{"formula": "MgY4Ga3", "sg": "#123", "case": "neutral Y antisite on the Ga site (Y_Ga) (site 1 of 3), 32-atom cell", "xc": "r²SCAN-L", "DOS near EF (about ±0.4 eV) [states/eV per atom]": 0.795}